Simulation summary

FePtPdNi (I-4m2), (100) surface, 5.7 Å film
functional: BEEF-vdW
remark: doubtful
degree of spin polarisation around E_F: -74.42 %

Pd₇Ni₅, (100) film, about 11 Å thick
functional: DFT-PBEsol
workfunction: 5.10 eV

rhombohedral Hf₆InN (R-3, No. 148), (11-20) facet, 8.4 Å film
functional: DFT-r2SCAN
mean nearest-neighbour (NN) spacing: 2.284 Å
distance between the top and bottom atomic planes of the slab: 7.408 Å
shortest interatomic distance d_min: 2.072 Å

monoclinic ordered TiNiGe₀.₇₅Si₀.₂₅ (Pm, No. 6)
functional: DFT-HSE06
D(E) averaged from about 0.4 eV below to about 0.4 eV above E_F: 0.228 states/eV per atom